D022 vanadium trialuminide | LDA | magnetization M: 0.00 μB/atom
TbIG (Tb3Fe5O12) (Ia-3d) | MS2 (remark: 4f moments left out) | magnetization M: 0.25 μB/atom [expt.: saturation moment per atom 0.91 μB (garnet)]